Relaxed structures from a DFT study of these cases:
- a 2-atom Al cluster on bare rutile TiO2(110)
- a single Al adatom on bare rutile TiO2(110)
- a 3-atom Al cluster on bare rutile TiO2(110)
- a 4-atom Al cluster on bare rutile TiO2(110)
- a 5-atom Al cluster on bare rutile TiO2(110)
- a 6-atom Al cluster on bare rutile TiO2(110)

They can include metastable forms and reference structures, such as a clean host or a free molecule. Learned potentials proposed many of the starting structures, and made any amorphous part.

A slab (Al5H12O78Ti36, net moment 1 μB), relaxed in r2SCAN+rVV10 with the first 54 atoms held:
131
Lattice="10.9719 0 0 3.3121 10.4601 0 0 0 28.6" pbc="T T F"
H 0.693 0.504 2
H 3.074 2.247 2
H 5.455 3.991 2
H 7.836 5.734 2
H 10.216 7.477 2
H 12.597 9.221 2
H 6.2 1.511 2.433
O 2.484 1.582 2.391
O 4.865 3.325 2.391
H 8.581 3.255 2.433
H 10.962 4.998 2.433
O 7.245 5.068 2.391
H 2.371 6.741 2.433
O 9.626 6.812 2.391
H 4.751 8.485 2.433
O 12.007 8.555 2.391
H 7.132 10.228 2.433
O 3.415 10.298 2.391
O 6.676 0.872 3.001
O 9.057 2.615 3.001
O 11.438 4.358 3.001
O 2.846 6.102 3.001
O 5.227 7.845 3.001
O 7.608 9.588 3.001
Ti 0 0 4.27
Ti 5.486 0 4.27
O 9.032 0.152 4.27
O 4.321 1.591 4.27
Ti 2.381 1.743 4.27
Ti 7.867 1.743 4.27
O 11.413 1.895 4.27
O 6.701 3.335 4.27
Ti 4.761 3.487 4.27
Ti 10.247 3.487 4.27
O 2.821 3.639 4.27
O 9.082 5.078 4.27
Ti 1.656 5.23 4.27
Ti 7.142 5.23 4.27
O 5.202 5.382 4.27
O 11.463 6.822 4.27
Ti 4.037 6.973 4.27
Ti 9.523 6.973 4.27
O 7.583 7.125 4.27
O 2.871 8.565 4.27
Ti 6.417 8.717 4.27
Ti 11.903 8.717 4.27
O 9.964 8.869 4.27
O 5.252 10.308 4.27
O 6.676 0.872 5.538
O 9.057 2.615 5.538
O 11.438 4.358 5.538
O 2.846 6.102 5.538
O 5.227 7.845 5.538
O 7.608 9.588 5.538
O 2.388 1.725 6.316
O 4.787 3.484 6.317
O 7.158 5.219 6.332
O 9.534 6.956 6.316
O 11.932 8.714 6.316
O 3.331 10.449 6.312
Ti 1.194 0.854 7.503
Ti 6.674 0.855 7.531
Ti 3.58 2.604 7.46
Ti 9.069 2.604 7.505
O 2.427 4.183 7.545
Ti 5.957 4.345 7.495
Ti 11.462 4.357 7.532
Ti 2.845 6.087 7.531
Ti 8.356 6.1 7.483
Ti 5.236 7.841 7.506
Ti 10.738 7.842 7.463
O 9.572 9.415 7.545
Ti 7.634 9.588 7.533
Ti 13.123 9.595 7.502
O 8.635 0.702 7.586
O 4.736 1.029 7.556
O 11.017 2.447 7.585
O 7.124 2.772 7.601
O 9.5 4.513 7.598
O 4.809 5.932 7.589
O 11.883 6.261 7.557
O 7.186 7.671 7.589
O 3.292 7.997 7.595
O 5.674 9.741 7.599
O 2.408 1.75 8.867
O 4.762 3.474 8.881
O 7.153 5.225 8.894
O 9.548 6.978 8.88
O 11.902 8.702 8.868
O 3.324 10.456 8.879
O 6.622 0.843 9.615
O 9.072 2.602 9.604
O 11.492 4.408 9.615
O 2.825 6.027 9.615
O 5.242 7.833 9.605
O 7.693 9.594 9.616
Ti 2.505 1.815 10.646
Ti 11.809 8.628 10.647
Ti 7.703 1.807 10.68
Ti 4.725 3.44 10.685
Ti 10.245 3.667 10.679
Ti 7.157 5.221 10.661
Ti 4.068 6.771 10.68
Ti 9.588 7.001 10.68
Ti 6.609 8.632 10.682
Ti 3.327 10.45 10.715
O 9.04 0.103 11.039
O 11.467 1.882 11.037
O 6.715 3.371 11.034
O 9.053 5.082 11.032
O 5.26 5.358 11.039
O 7.598 7.07 11.038
O 2.849 8.561 11.036
O 5.275 10.338 11.037
O 4.368 1.604 11.164
O 2.867 3.652 11.17
Ti 1.669 5.221 11.188
O 11.449 6.789 11.163
O 9.948 8.838 11.168
Ti 8.813 10.448 11.188
O 7.029 0.836 12.283
O 9.223 2.399 12.298
O 11.375 4.019 12.282
O 2.938 6.425 12.283
O 5.093 8.044 12.299
O 7.286 9.608 12.284
Al 8.773 0.708 12.781
Al 10.971 2.317 12.78
Al 3.344 8.126 12.779
Al 5.542 9.736 12.781
Al 3.327 10.451 14.033

A slab (Al5H12O78Ti36, net moment 4 μB), relaxed in r2SCAN+rVV10 with the first 54 atoms held:
131
Lattice="10.9719 0 0 3.3121 10.4601 0 0 0 28.6" pbc="T T F"
H 0.693 0.504 2
H 3.074 2.247 2
H 5.455 3.991 2
H 7.836 5.734 2
H 10.216 7.477 2
H 12.597 9.221 2
H 6.2 1.511 2.433
O 2.484 1.582 2.391
O 4.865 3.325 2.391
H 8.581 3.255 2.433
H 10.962 4.998 2.433
O 7.245 5.068 2.391
H 2.371 6.741 2.433
O 9.626 6.812 2.391
H 4.751 8.485 2.433
O 12.007 8.555 2.391
H 7.132 10.228 2.433
O 3.415 10.298 2.391
O 6.676 0.872 3.001
O 9.057 2.615 3.001
O 11.438 4.358 3.001
O 2.846 6.102 3.001
O 5.227 7.845 3.001
O 7.608 9.588 3.001
Ti 0 0 4.27
Ti 5.486 0 4.27
O 9.032 0.152 4.27
O 4.321 1.591 4.27
Ti 2.381 1.743 4.27
Ti 7.867 1.743 4.27
O 11.413 1.895 4.27
O 6.701 3.335 4.27
Ti 4.761 3.487 4.27
Ti 10.247 3.487 4.27
O 2.821 3.639 4.27
O 9.082 5.078 4.27
Ti 1.656 5.23 4.27
Ti 7.142 5.23 4.27
O 5.202 5.382 4.27
O 11.463 6.822 4.27
Ti 4.037 6.973 4.27
Ti 9.523 6.973 4.27
O 7.583 7.125 4.27
O 2.871 8.565 4.27
Ti 6.417 8.717 4.27
Ti 11.903 8.717 4.27
O 9.964 8.869 4.27
O 5.252 10.308 4.27
O 6.676 0.872 5.538
O 9.057 2.615 5.538
O 11.438 4.358 5.538
O 2.846 6.102 5.538
O 5.227 7.845 5.538
O 7.608 9.588 5.538
O 2.42 1.717 6.315
O 4.802 3.45 6.325
O 7.164 5.197 6.322
O 9.544 6.955 6.311
O 11.94 8.703 6.312
O 3.348 10.434 6.314
Ti 6.688 0.845 7.519
Ti 1.218 0.854 7.476
O 11.028 2.44 7.525
Ti 3.596 2.611 7.486
Ti 9.095 2.607 7.488
O 2.431 4.181 7.549
Ti 5.97 4.339 7.503
O 4.803 5.913 7.519
Ti 8.352 6.088 7.481
Ti 5.222 7.813 7.502
Ti 10.745 7.829 7.467
O 9.576 9.415 7.524
Ti 7.635 9.576 7.484
Ti 13.115 9.584 7.49
O 8.636 0.701 7.564
O 4.756 1.015 7.585
O 7.129 2.747 7.649
Ti 11.463 4.336 7.605
O 9.515 4.504 7.588
Ti 2.868 6.08 7.571
O 11.893 6.245 7.605
O 7.191 7.675 7.599
O 3.293 7.987 7.583
O 5.689 9.726 7.62
O 10.983 0.039 8.868
O 2.411 1.741 8.871
O 4.724 3.487 8.925
O 7.141 5.227 8.862
O 9.55 6.994 8.856
O 11.91 8.74 8.864
O 9.175 2.596 9.545
O 5.185 7.678 9.531
O 11.489 4.27 9.618
O 2.908 6.019 9.622
O 7.735 9.578 9.594
O 6.663 0.753 9.665
Ti 6.482 8.452 10.505
Ti 2.655 1.606 10.634
Ti 7.834 1.832 10.555
Ti 9.588 7.004 10.647
Ti 4.77 3.554 10.743
Ti 7.102 5.199 10.655
Ti 11.942 8.699 10.664
Ti 3.38 10.397 10.664
Ti 10.182 3.639 10.938
Ti 12.663 5.346 10.88
O 5.395 10.174 10.927
O 6.702 3.294 10.969
O 9.079 5.096 11.006
O 11.506 6.822 11.003
O 7.639 7.075 10.968
O 2.878 8.553 11.045
Ti 8.761 10.243 11.016
Ti 4.02 6.938 11.118
O 9.06 0.155 11.158
O 5.248 5.382 11.172
O 10.038 8.856 11.2
O 4.605 1.596 11.34
O 2.803 3.474 11.43
O 0.746 1.77 11.465
O 9.094 2.571 12.065
O 5.339 7.962 12.109
O 11.424 4.368 12.198
O 2.835 6.075 12.151
O 7.468 9.58 12.22
O 7.058 0.974 12.464
Al 1.496 3.063 12.691
Al 5.705 9.619 12.696
Al 8.912 0.97 12.803
Al 5.687 1.993 13.08
Al 0.603 0.9 13.578

A slab (Al5H12O78Ti36, net moment 6.4 μB), relaxed in r2SCAN+rVV10 with the first 54 atoms held:
131
Lattice="10.9719 0 0 3.3121 10.4601 0 0 0 28.6" pbc="T T F"
H 0.693 0.504 2
H 3.074 2.247 2
H 5.455 3.991 2
H 7.836 5.734 2
H 10.216 7.477 2
H 12.597 9.221 2
H 6.2 1.511 2.433
O 2.484 1.582 2.391
O 4.865 3.325 2.391
H 8.581 3.255 2.433
H 10.962 4.998 2.433
O 7.245 5.068 2.391
H 2.371 6.741 2.433
O 9.626 6.812 2.391
H 4.751 8.485 2.433
O 12.007 8.555 2.391
H 7.132 10.228 2.433
O 3.415 10.298 2.391
O 6.676 0.872 3.001
O 9.057 2.615 3.001
O 11.438 4.358 3.001
O 2.846 6.102 3.001
O 5.227 7.845 3.001
O 7.608 9.588 3.001
Ti 0 0 4.27
Ti 5.486 0 4.27
O 9.032 0.152 4.27
O 4.321 1.591 4.27
Ti 2.381 1.743 4.27
Ti 7.867 1.743 4.27
O 11.413 1.895 4.27
O 6.701 3.335 4.27
Ti 4.761 3.487 4.27
Ti 10.247 3.487 4.27
O 2.821 3.639 4.27
O 9.082 5.078 4.27
Ti 1.656 5.23 4.27
Ti 7.142 5.23 4.27
O 5.202 5.382 4.27
O 11.463 6.822 4.27
Ti 4.037 6.973 4.27
Ti 9.523 6.973 4.27
O 7.583 7.125 4.27
O 2.871 8.565 4.27
Ti 6.417 8.717 4.27
Ti 11.903 8.717 4.27
O 9.964 8.869 4.27
O 5.252 10.308 4.27
O 6.676 0.872 5.538
O 9.057 2.615 5.538
O 11.438 4.358 5.538
O 2.846 6.102 5.538
O 5.227 7.845 5.538
O 7.608 9.588 5.538
O 10.965 0.011 6.314
O 2.398 1.757 6.314
O 4.763 3.489 6.322
O 7.149 5.247 6.325
O 9.514 6.981 6.322
O 11.904 8.733 6.318
Ti 1.202 0.871 7.464
Ti 6.665 0.886 7.503
Ti 3.572 2.631 7.496
Ti 9.076 2.629 7.506
Ti 5.964 4.36 7.478
O 9.495 4.522 7.541
Ti 2.851 6.125 7.541
Ti 8.339 6.106 7.51
Ti 5.217 7.832 7.522
Ti 10.713 7.858 7.472
O 3.288 8.01 7.524
Ti 7.6 9.602 7.512
Ti 13.1 9.597 7.499
O 8.621 0.722 7.633
O 4.733 1.034 7.555
O 11.012 2.461 7.56
O 7.126 2.778 7.556
O 2.409 4.208 7.623
Ti 11.43 4.36 7.558
O 4.793 5.94 7.558
O 11.871 6.261 7.582
O 7.173 7.691 7.63
O 9.555 9.444 7.593
O 5.67 9.741 7.557
O 2.398 1.733 8.862
O 4.788 3.475 8.889
O 7.152 5.184 8.888
O 9.545 6.969 8.873
O 11.916 8.688 8.866
O 3.363 10.435 8.861
O 6.586 0.966 9.632
O 9.124 2.706 9.573
O 11.322 4.383 9.642
O 2.882 6.23 9.583
O 5.136 7.814 9.589
O 7.586 9.67 9.639
Ti 8.081 1.696 10.588
Ti 12.562 5.44 10.595
Ti 6.393 8.494 10.649
Ti 0.05 0.007 10.657
Ti 2.248 1.788 10.651
Ti 4.77 3.6 10.682
Ti 7.12 5.195 10.691
Ti 9.542 7.023 10.672
Ti 11.87 8.719 10.664
Ti 5.458 0.031 10.82
O 9.054 0.153 10.882
O 2.757 3.723 10.929
O 7.591 7.099 10.948
O 9.94 8.936 11.019
O 11.336 1.877 11.076
O 9.068 5.12 11.148
O 5.237 5.428 11.133
O 11.435 6.87 11.095
O 5.342 10.348 11.109
O 6.658 3.288 11.23
Ti 10.272 3.601 11.162
Ti 3.971 7.021 11.166
O 2.835 8.62 11.162
O 4.201 1.731 11.37
O 8.823 2.562 12.168
O 2.776 5.864 12.226
O 11.59 4.298 12.252
O 5.402 8.217 12.271
O 6.64 0.861 12.379
O 7.733 9.699 12.384
Al 2.371 4.175 12.716
Al 5.942 9.913 12.825
Al 7.112 2.57 12.885
Al 3.725 2.002 13.338
Al 5.51 0.115 13.632

A slab (Al5H12O78Ti36, net moment 6.5 μB), relaxed in r2SCAN+rVV10 with the first 54 atoms held:
131
Lattice="10.9719 0 0 3.3121 10.4601 0 0 0 28.6" pbc="T T F"
H 0.693 0.504 2
H 3.074 2.247 2
H 5.455 3.991 2
H 7.836 5.734 2
H 10.216 7.477 2
H 12.597 9.221 2
H 6.2 1.511 2.433
O 2.484 1.582 2.391
O 4.865 3.325 2.391
H 8.581 3.255 2.433
H 10.962 4.998 2.433
O 7.245 5.068 2.391
H 2.371 6.741 2.433
O 9.626 6.812 2.391
H 4.751 8.485 2.433
O 12.007 8.555 2.391
H 7.132 10.228 2.433
O 3.415 10.298 2.391
O 6.676 0.872 3.001
O 9.057 2.615 3.001
O 11.438 4.358 3.001
O 2.846 6.102 3.001
O 5.227 7.845 3.001
O 7.608 9.588 3.001
Ti 0 0 4.27
Ti 5.486 0 4.27
O 9.032 0.152 4.27
O 4.321 1.591 4.27
Ti 2.381 1.743 4.27
Ti 7.867 1.743 4.27
O 11.413 1.895 4.27
O 6.701 3.335 4.27
Ti 4.761 3.487 4.27
Ti 10.247 3.487 4.27
O 2.821 3.639 4.27
O 9.082 5.078 4.27
Ti 1.656 5.23 4.27
Ti 7.142 5.23 4.27
O 5.202 5.382 4.27
O 11.463 6.822 4.27
Ti 4.037 6.973 4.27
Ti 9.523 6.973 4.27
O 7.583 7.125 4.27
O 2.871 8.565 4.27
Ti 6.417 8.717 4.27
Ti 11.903 8.717 4.27
O 9.964 8.869 4.27
O 5.252 10.308 4.27
O 6.676 0.872 5.538
O 9.057 2.615 5.538
O 11.438 4.358 5.538
O 2.846 6.102 5.538
O 5.227 7.845 5.538
O 7.608 9.588 5.538
O 2.399 1.733 6.327
O 4.775 3.473 6.318
O 7.161 5.219 6.311
O 9.542 6.962 6.305
O 11.922 8.706 6.311
O 3.335 10.453 6.318
O 8.631 0.703 7.549
Ti 1.2 0.86 7.487
Ti 6.696 0.874 7.537
Ti 3.595 2.614 7.487
Ti 9.061 2.596 7.537
Ti 5.971 4.354 7.482
Ti 11.444 4.357 7.51
O 4.807 5.937 7.549
Ti 2.87 6.098 7.537
Ti 8.349 6.095 7.476
Ti 5.227 7.833 7.537
Ti 10.729 7.838 7.476
Ti 7.626 9.572 7.51
Ti 13.107 9.579 7.482
O 4.744 1.018 7.601
O 11.015 2.452 7.589
O 7.128 2.767 7.561
O 2.42 4.192 7.589
O 9.505 4.503 7.584
O 11.892 6.251 7.584
O 7.18 7.678 7.572
O 3.293 7.993 7.561
O 9.566 9.426 7.572
O 5.68 9.738 7.601
O 9.536 6.968 8.838
O 2.393 1.738 8.886
O 4.786 3.49 8.878
O 7.155 5.225 8.863
O 11.916 8.711 8.863
O 3.313 10.446 8.878
O 6.728 0.914 9.619
O 9.039 2.546 9.619
O 11.443 4.361 9.619
O 2.926 6.106 9.619
O 5.18 7.816 9.619
O 7.635 9.561 9.618
Ti 9.537 6.964 10.632
Ti 5.491 0.176 10.686
Ti 2.395 1.734 10.661
Ti 10.272 3.289 10.687
Ti 4.829 3.516 10.685
Ti 1.846 5.153 10.687
Ti 7.07 5.157 10.661
Ti 6.258 8.772 10.686
Ti 12.005 8.771 10.661
Ti 14.247 10.412 10.685
O 4.293 1.592 11.031
O 11.47 1.874 11.037
O 2.834 3.585 11.037
O 5.27 10.342 11.031
O 9.058 5.063 11.104
O 11.495 6.847 11.104
O 7.581 7.08 11.107
O 10.018 8.864 11.107
O 9.069 0.157 11.164
Ti 7.882 1.733 11.2
O 6.695 3.309 11.158
O 5.196 5.356 11.164
Ti 4.052 6.963 11.2
O 2.909 8.57 11.158
O 6.609 0.568 12.307
O 9.153 2.9 12.307
O 2.556 6.104 12.307
O 5.547 7.825 12.307
O 11.306 4.55 12.361
O 7.769 9.379 12.361
Al 9.557 4.591 12.811
Al 11.794 6.23 12.811
Al 7.281 7.699 12.812
Al 9.518 9.337 12.812
Al 9.537 6.964 14.135

A slab (Al5H12O78Ti36, net moment 13 μB), relaxed in r2SCAN+rVV10 with the first 54 atoms held:
131
Lattice="10.9719 0 0 3.3121 10.4601 0 0 0 28.6" pbc="T T F"
H 0.693 0.504 2
H 3.074 2.247 2
H 5.455 3.991 2
H 7.836 5.734 2
H 10.216 7.477 2
H 12.597 9.221 2
H 6.2 1.511 2.433
O 2.484 1.582 2.391
O 4.865 3.325 2.391
H 8.581 3.255 2.433
H 10.962 4.998 2.433
O 7.245 5.068 2.391
H 2.371 6.741 2.433
O 9.626 6.812 2.391
H 4.751 8.485 2.433
O 12.007 8.555 2.391
H 7.132 10.228 2.433
O 3.415 10.298 2.391
O 6.676 0.872 3.001
O 9.057 2.615 3.001
O 11.438 4.358 3.001
O 2.846 6.102 3.001
O 5.227 7.845 3.001
O 7.608 9.588 3.001
Ti 0 0 4.27
Ti 5.486 0 4.27
O 9.032 0.152 4.27
O 4.321 1.591 4.27
Ti 2.381 1.743 4.27
Ti 7.867 1.743 4.27
O 11.413 1.895 4.27
O 6.701 3.335 4.27
Ti 4.761 3.487 4.27
Ti 10.247 3.487 4.27
O 2.821 3.639 4.27
O 9.082 5.078 4.27
Ti 1.656 5.23 4.27
Ti 7.142 5.23 4.27
O 5.202 5.382 4.27
O 11.463 6.822 4.27
Ti 4.037 6.973 4.27
Ti 9.523 6.973 4.27
O 7.583 7.125 4.27
O 2.871 8.565 4.27
Ti 6.417 8.717 4.27
Ti 11.903 8.717 4.27
O 9.964 8.869 4.27
O 5.252 10.308 4.27
O 6.676 0.872 5.538
O 9.057 2.615 5.538
O 11.438 4.358 5.538
O 2.846 6.102 5.538
O 5.227 7.845 5.538
O 7.608 9.588 5.538
O 2.454 1.757 6.281
O 4.792 3.488 6.276
O 7.177 5.193 6.345
O 9.604 6.971 6.346
O 11.898 8.615 6.332
O 3.395 10.405 6.325
Ti 13.14 9.429 7.333
Ti 6.662 0.809 7.442
Ti 9.05 2.636 7.414
Ti 11.435 4.427 7.414
Ti 8.471 6.044 7.386
Ti 2.775 6.119 7.407
Ti 5.207 7.864 7.395
Ti 7.678 9.608 7.433
Ti 1.373 0.799 7.462
Ti 3.71 2.522 7.528
Ti 6.008 4.196 7.509
O 8.68 0.654 7.677
O 11.074 2.452 7.694
O 4.76 5.898 7.748
O 7.121 2.721 7.818
O 2.437 4.169 7.752
O 9.5 4.516 7.767
O 7.192 7.652 7.753
Ti 10.719 7.845 7.839
O 3.288 7.985 7.773
O 9.586 9.395 7.792
O 5.718 9.729 7.828
O 4.769 1.005 7.878
O 11.862 6.273 7.917
O 9.223 6.91 9.041
O 12.116 8.994 9.021
O 10.953 0.243 9.098
O 2.308 1.94 9.086
O 4.67 3.666 9.098
O 6.94 5.384 9.126
Al 8.901 0.437 9.463
Al 11.192 2.173 9.479
Al 2.547 3.911 9.533
Al 4.95 5.651 9.528
Al 7.326 7.406 9.54
O 9.384 2.222 9.799
O 11.708 3.921 9.877
O 3.101 5.632 9.935
O 5.452 7.391 9.932
O 7.153 0.667 9.982
O 7.682 9.131 10.072
Ti 9.863 6.748 10.826
Ti 12.176 8.403 10.835
Ti 2.674 1.413 10.963
Ti 5.051 3.168 10.981
Ti 7.445 4.953 10.984
Ti 3.622 10.154 10.964
O 4.607 1.284 11.142
O 0.645 1.699 11.222
Ti 9.191 10.242 11.247
O 12.62 10.389 11.21
O 3.015 3.403 11.253
O 9.396 4.88 11.332
O 5.384 5.178 11.269
O 11.768 6.541 11.31
O 7.811 6.894 11.264
O 10.276 8.578 11.269
O 6.963 3.133 11.425
O 3.127 8.292 11.369
O 5.485 10.09 11.546
Ti 8.054 1.603 11.667
Ti 10.518 3.414 11.742
Ti 1.992 5.173 11.792
Ti 4.408 6.942 11.789
Ti 6.818 8.723 11.795
O 6.902 0.615 12.557
O 9.357 2.432 12.677
O 8.067 9.494 12.666
O 11.765 4.188 12.762
O 3.198 5.953 12.802
O 5.597 7.669 12.816

A slab (Al5H12O78Ti36, net moment 8.6 μB), relaxed in r2SCAN+rVV10 with the first 54 atoms held:
131
Lattice="10.9719 0 0 3.3121 10.4601 0 0 0 28.6" pbc="T T F"
H 0.693 0.504 2
H 3.074 2.247 2
H 5.455 3.991 2
H 7.836 5.734 2
H 10.216 7.477 2
H 12.597 9.221 2
H 6.2 1.511 2.433
O 2.484 1.582 2.391
O 4.865 3.325 2.391
H 8.581 3.255 2.433
H 10.962 4.998 2.433
O 7.245 5.068 2.391
H 2.371 6.741 2.433
O 9.626 6.812 2.391
H 4.751 8.485 2.433
O 12.007 8.555 2.391
H 7.132 10.228 2.433
O 3.415 10.298 2.391
O 6.676 0.872 3.001
O 9.057 2.615 3.001
O 11.438 4.358 3.001
O 2.846 6.102 3.001
O 5.227 7.845 3.001
O 7.608 9.588 3.001
Ti 0 0 4.27
Ti 5.486 0 4.27
O 9.032 0.152 4.27
O 4.321 1.591 4.27
Ti 2.381 1.743 4.27
Ti 7.867 1.743 4.27
O 11.413 1.895 4.27
O 6.701 3.335 4.27
Ti 4.761 3.487 4.27
Ti 10.247 3.487 4.27
O 2.821 3.639 4.27
O 9.082 5.078 4.27
Ti 1.656 5.23 4.27
Ti 7.142 5.23 4.27
O 5.202 5.382 4.27
O 11.463 6.822 4.27
Ti 4.037 6.973 4.27
Ti 9.523 6.973 4.27
O 7.583 7.125 4.27
O 2.871 8.565 4.27
Ti 6.417 8.717 4.27
Ti 11.903 8.717 4.27
O 9.964 8.869 4.27
O 5.252 10.308 4.27
O 6.676 0.872 5.538
O 9.057 2.615 5.538
O 11.438 4.358 5.538
O 2.846 6.102 5.538
O 5.227 7.845 5.538
O 7.608 9.588 5.538
O 2.42 1.738 6.276
O 4.758 3.428 6.275
O 7.185 5.153 6.319
O 9.657 6.988 6.339
O 3.367 10.425 6.332
O 11.889 8.647 6.363
Ti 8.494 6.038 7.298
Ti 6.655 0.811 7.442
Ti 9.058 2.65 7.402
Ti 11.466 4.45 7.4
Ti 2.783 6.126 7.402
Ti 5.213 7.865 7.42
Ti 13.13 9.455 7.362
Ti 7.681 9.593 7.443
Ti 1.354 0.783 7.507
Ti 3.659 2.473 7.517
Ti 5.994 4.167 7.473
O 8.663 0.69 7.724
O 11.085 2.493 7.715
O 2.451 4.181 7.738
O 9.531 4.535 7.737
O 4.778 5.87 7.686
O 7.216 7.618 7.663
O 7.125 2.722 7.832
O 3.274 7.994 7.755
O 9.585 9.39 7.806
O 5.722 9.732 7.821
O 4.76 0.996 7.881
O 11.877 6.29 7.905
Ti 10.725 7.855 7.915
O 9.185 6.869 8.998
O 12.071 9.006 9.022
O 10.895 0.281 9.113
O 2.277 1.938 9.09
O 4.617 3.642 9.085
O 6.935 5.318 9.109
Al 7.345 7.354 9.447
Al 8.879 0.496 9.511
Al 11.242 2.212 9.495
Al 2.632 3.961 9.521
Al 4.982 5.675 9.469
O 5.495 7.417 9.76
O 9.425 2.288 9.871
O 11.799 3.986 9.904
O 3.172 5.705 9.877
O 7.106 0.685 10.033
O 7.647 9.085 9.975
Ti 9.785 6.697 10.791
Ti 11.943 8.3 10.779
Ti 7.319 4.859 10.934
Ti 2.593 1.385 10.99
Ti 4.984 3.139 10.971
Ti 3.479 10.075 11.014
O 4.522 1.25 11.141
O 0.585 1.696 11.233
O 9.238 4.775 11.248
O 5.33 5.157 11.22
O 7.694 6.807 11.185
O 12.497 10.341 11.231
O 2.983 3.401 11.251
O 11.655 6.43 11.284
O 2.913 8.185 11.286
O 10.128 8.541 11.304
Ti 8.856 10.053 11.264
O 5.35 10.009 11.426
O 6.863 3.082 11.506
Ti 7.752 1.372 11.745
Ti 10.164 3.161 11.719
Ti 3.985 6.713 11.721
Ti 6.483 8.496 11.652
Ti 1.617 4.893 11.782
O 6.624 0.453 12.643
O 5.29 7.525 12.649
O 7.758 9.313 12.556
O 9.116 2.244 12.75
O 11.435 4.005 12.771
O 2.909 5.75 12.763

A slab (Al5H12O78Ti36, net moment 6.5 μB), relaxed in r2SCAN+rVV10 with the first 54 atoms held:
131
Lattice="10.9719 0 0 3.3121 10.4601 0 0 0 28.6" pbc="T T F"
H 0.693 0.504 2
H 3.074 2.247 2
H 5.455 3.991 2
H 7.836 5.734 2
H 10.216 7.477 2
H 12.597 9.221 2
H 6.2 1.511 2.433
O 2.484 1.582 2.391
O 4.865 3.325 2.391
H 8.581 3.255 2.433
H 10.962 4.998 2.433
O 7.245 5.068 2.391
H 2.371 6.741 2.433
O 9.626 6.812 2.391
H 4.751 8.485 2.433
O 12.007 8.555 2.391
H 7.132 10.228 2.433
O 3.415 10.298 2.391
O 6.676 0.872 3.001
O 9.057 2.615 3.001
O 11.438 4.358 3.001
O 2.846 6.102 3.001
O 5.227 7.845 3.001
O 7.608 9.588 3.001
Ti 0 0 4.27
Ti 5.486 0 4.27
O 9.032 0.152 4.27
O 4.321 1.591 4.27
Ti 2.381 1.743 4.27
Ti 7.867 1.743 4.27
O 11.413 1.895 4.27
O 6.701 3.335 4.27
Ti 4.761 3.487 4.27
Ti 10.247 3.487 4.27
O 2.821 3.639 4.27
O 9.082 5.078 4.27
Ti 1.656 5.23 4.27
Ti 7.142 5.23 4.27
O 5.202 5.382 4.27
O 11.463 6.822 4.27
Ti 4.037 6.973 4.27
Ti 9.523 6.973 4.27
O 7.583 7.125 4.27
O 2.871 8.565 4.27
Ti 6.417 8.717 4.27
Ti 11.903 8.717 4.27
O 9.964 8.869 4.27
O 5.252 10.308 4.27
O 6.676 0.872 5.538
O 9.057 2.615 5.538
O 11.438 4.358 5.538
O 2.846 6.102 5.538
O 5.227 7.845 5.538
O 7.608 9.588 5.538
O 2.43 1.74 6.271
O 4.761 3.419 6.268
O 7.186 5.165 6.317
O 9.656 6.995 6.338
O 3.373 10.426 6.327
O 11.885 8.643 6.357
Ti 8.492 6.047 7.303
Ti 13.131 9.458 7.349
Ti 6.646 0.804 7.428
Ti 9.067 2.655 7.41
Ti 11.461 4.445 7.407
Ti 2.786 6.125 7.407
Ti 5.198 7.85 7.428
Ti 7.688 9.604 7.425
Ti 1.362 0.778 7.517
Ti 3.657 2.482 7.501
Ti 6.005 4.165 7.476
O 8.649 0.679 7.713
O 11.092 2.488 7.705
O 2.454 4.173 7.728
O 9.527 4.544 7.743
O 4.775 5.857 7.679
O 7.221 7.637 7.668
O 7.115 2.709 7.823
O 3.263 7.995 7.762
O 9.582 9.395 7.81
O 5.731 9.731 7.81
O 4.762 1.001 7.881
O 11.874 6.29 7.909
Ti 10.736 7.847 7.918
O 9.186 6.886 8.998
O 12.074 9.012 9.016
O 10.901 0.287 9.106
O 2.29 1.942 9.088
O 4.627 3.647 9.085
O 6.945 5.325 9.104
Al 8.883 0.488 9.499
Al 11.229 2.207 9.487
Al 2.618 3.949 9.513
Al 4.966 5.661 9.464
Al 7.331 7.37 9.455
O 5.476 7.405 9.745
O 9.414 2.285 9.848
O 11.785 3.979 9.881
O 3.156 5.692 9.866
O 7.106 0.672 10.042
O 7.644 9.097 10.005
Ti 9.803 6.72 10.781
Ti 11.962 8.31 10.774
Ti 7.333 4.876 10.924
Ti 2.603 1.395 10.99
Ti 4.999 3.153 10.969
Ti 3.504 10.09 11.016
O 4.536 1.268 11.13
O 0.593 1.711 11.225
O 2.99 3.409 11.245
O 9.257 4.797 11.235
O 5.337 5.168 11.217
O 7.703 6.823 11.188
Ti 8.925 10.106 11.236
O 12.515 10.351 11.222
O 11.672 6.444 11.279
O 2.939 8.199 11.276
O 10.148 8.552 11.312
O 6.884 3.094 11.486
O 5.371 10.03 11.457
Ti 7.807 1.408 11.741
Ti 10.219 3.211 11.713
Ti 4.056 6.764 11.721
Ti 6.565 8.55 11.688
Ti 1.683 4.943 11.778
O 6.667 0.492 12.632
O 7.821 9.361 12.578
O 9.158 2.288 12.738
O 5.34 7.554 12.665
O 11.483 4.046 12.759
O 2.96 5.792 12.757
